LaAl3(BO3)4 (R32); r2SCAN; highest polar longitudinal frequency: 1472 cm-1
intermetallic Y3MgRh3Zn2 (Amm2); r2SCAN; resistivity at 300 K: 35.0 μΩ cm
Ba4O3F2 (C2/m), n-type carriers; r2SCAN with spin–orbit coupling; highest power factor over relaxation time (300 K): 9.3 ×10¹⁰ W/(m K² s); highest power factor over relaxation time (600 K): 21 ×10¹⁰ W/(m K² s); highest power factor over relaxation time (900 K): 31 ×10¹⁰ W/(m K² s)
Mn5B3 (manganese boride) (I4/mcm); r2SCAN; mean linear thermal expansion (1000 K): 12.9 ppm/K; mean linear thermal expansion (1300 K): 13.2 ppm/K
Y3Si6N11 (P4bm), n-type carriers; r2SCAN with spin–orbit coupling; Seebeck coefficient at 600 K (doping 1e+18 per cm³): -727 μV/K; Seebeck coefficient at 600 K (doping 1e+19 per cm³): -529 μV/K; Seebeck coefficient at 600 K (doping 1e+20 per cm³): -331 μV/K; Seebeck coefficient at 600 K (doping 1e+21 per cm³): -137 μV/K
AgGaSiO4 (I-4), n-type carriers; HSE06 with spin–orbit coupling; highest power factor over relaxation time (300 K): 2.7 ×10¹⁰ W/(m K² s); highest power factor over relaxation time (600 K): 7.4 ×10¹⁰ W/(m K² s); highest power factor over relaxation time (900 K): 13 ×10¹⁰ W/(m K² s)
pyrite platinum diphosphide, at 300 K; r2SCAN; median free path (heat carriers): 250 nm; median speed (heat carriers): 3.2 km/s; median lifetime (heat carriers): 81 ps
Mg2SnSiP4 (I-4); r2SCAN; largest shear thickness coupling k2: 0.7 %; largest clamped film e31f: 0.19 C/m²; largest harvesting figure: 0.4 GPa
sodalite-type Li4Ga3Si3O12Cl; r2SCAN; highest polar longitudinal frequency: 1012 cm-1
C8H12Br4 (P21/c); r2SCAN+rVV10; mean on site force constant (C): 721 N/m; mean on site force constant (H): 228 N/m; mean on site force constant (Br): 112 N/m
AgIn3P2Se2 (P-4m2), n-type carriers; r2SCAN with spin–orbit coupling (remark: The undoped crystal's own electrons and holes change the coefficient by 10 μV/K or more up to 10¹⁸ per cm³ at 900 K, and the second set's often at heavier doping and lower temperature too. Those values hang on the gap, and on giving electrons and holes the same relaxation time. r2SCAN usually makes a gap too narrow. HSE06 gives these bands a gap of 0.92 eV); Seebeck coefficient at 600 K (doping 1e+18 per cm³): -253 μV/K; Seebeck coefficient at 600 K (doping 1e+19 per cm³): -107 μV/K
Rb2O2H2SeCl4 (Cmc21); r2SCAN (remark: signs depend on the cell's orientation); ions' part of the Pockels coefficient (r51): 4.69 pm/V; ions' part of the Pockels coefficient (r42): 3.01 pm/V; ions' part of the Pockels coefficient (r33): -0.86 pm/V; ions' part of the Pockels coefficient (r23): -0.98 pm/V; ions' part of the Pockels coefficient (r13): -0.46 pm/V
BiMg2O2(PO4) (Cmcm), electrons; HSE06 with spin–orbit coupling; Seebeck coefficient at 900 K (doping 1e+18 per cm³): -700 μV/K; Seebeck coefficient at 900 K (doping 1e+19 per cm³): -502 μV/K; Seebeck coefficient at 900 K (doping 1e+20 per cm³): -303 μV/K; Seebeck coefficient at 900 K (doping 1e+21 per cm³): -106 μV/K
Cd2BeO3 (cadmium beryllium oxide) (Cmc21); r2SCAN; powder d: 6.50 pm/V; largest d with pump and harmonic polarised alike: 14.8 pm/V; Miller ratio: 0.148 pm/V
YBiCu2O2S2 (P4mm); r2SCAN; rms displacement at 298 K (O, c): 0.091 Å; rms displacement at 298 K (O, perpendicular to c): 0.076 Å; rms displacement at 298 K (S, c): 0.093 Å; rms displacement at 298 K (S, perpendicular to c): 0.096 Å
Ca3Cu2Zn2As4 (calcium copper zinc arsenide) (P-3m1); r2SCAN with spin–orbit coupling (remark: The undoped crystal's own electrons and holes change the coefficient by 10 μV/K or more up to 10¹⁸ per cm³ at 300 K, up to 10¹⁹ at 600 K and up to 10²⁰ at 900 K, and the second set's often at heavier doping and lower temperature too. Those values hang on the gap, and on giving electrons and holes the same relaxation time. r2SCAN usually makes a gap too narrow. HSE06 gives these bands a gap of 0.61 eV); undoped Seebeck coefficient (a, 300 K): -63 μV/K; undoped Seebeck coefficient (a, 600 K): 25 μV/K; undoped Seebeck coefficient (a, 900 K): 42 μV/K; undoped Seebeck coefficient (c, 300 K): 97 μV/K; undoped Seebeck coefficient (c, 600 K): -279 μV/K; undoped Seebeck coefficient (c, 900 K): -316 μV/K